Computed values

With r²SCAN+D4, we obtain for Hg3CdS4 in P-43m (remark: doubtful: it includes the strain energy of another functional's geometry) a formation energy of -0.4 eV per atom.
With GGA-PBEsol, we obtain for MgZr2N3 in Pnma a formation energy of -1.7 eV per atom.
With N12, we obtain for Ga3InPt2 in Pn-3m a formation energy of -0.5 eV per atom.
Calculations on Pt7NiBa4P12 in P-1 with PET-OMat-S (machine-learned potential) yield a formation energy of -0.9 eV per atom.
With r²SCAN, we obtain for Nb3Ta5N6 in C2/m a formation energy of -1.1 eV per atom.
Calculations on NiPt3 in Pmmm with r²SCAN+rVV10 (remark: doubtful: it includes the strain energy of another functional's geometry) yield a formation energy of 0.0 eV per atom.
Calculations on HgZnBa4AsP3 in P1 with r²SCAN (remark: doubtful: it includes the strain energy of another functional's geometry) yield a formation energy of -1.0 eV per atom.
Calculations on Ag6La2Ca in P6/mmm with mBEEF (remark: doubtful: it includes the strain energy of another functional's geometry) yield a formation energy of -0.4 eV per atom.
In experiments on Be3N2 (P63/mmc), the formation enthalpy is -136.5 kcal/mol (β, hexagonal, 298 K). With SCAN+rVV10, we obtain for Be3N2 in P63/mmc (remark: doubtful: it includes the strain energy of another functional's geometry) a formation energy of -1.3 eV per atom.
Calculations on Al4Au4YSr3 in Pm with r²SCAN yield a formation energy of -0.7 eV per atom.
With MACE-MPA-0 (machine-learned potential), we obtain for GaScMg in F-43m a formation energy of -0.3 eV per atom.
With r²SCAN+rVV10, we obtain for a freestanding sheet of Mg2SeI2 in R-3m (1-layer slab) (remark: doubtful: it includes the strain energy of another functional's geometry) a formation energy of -1.4 eV per atom.
Calculations on Cs4Ca4AsPSb2 in I4mm with r²SCAN yield a formation energy of -1.0 eV per atom.
With vdW-DF3-opt1, we obtain for Ca4Sr3Ba2 in C2/m (remark: doubtful: it includes the strain energy of another functional's geometry) a formation energy of 0.0 eV per atom.
Calculations on SnMg2O4 in Cmc21 with WC (remark: doubtful: it includes the strain energy of another functional's geometry) yield a formation energy of -2.3 eV per atom.
Calculations on chalcopyrite SnMgAs2 in I-42d with HSE yield a formation energy of -0.4 eV per atom.